At the HSE06 level, a pair made of gallium on the zirconium site and niobium on the zirconium site in monoclinic ZrO2 (space group P21/c) (charge -1, spin 1/2, about C1 symmetry, nucleus: Zr with 7 O at 2.06 to 2.27 Å, 3.43 Å from the atom with the most spin) (remark: not checked against measurements) shows an e²qQ/h (⁹¹Zr) of -23.3 MHz and a quadrupolar asymmetry parameter ηQ of 0.12.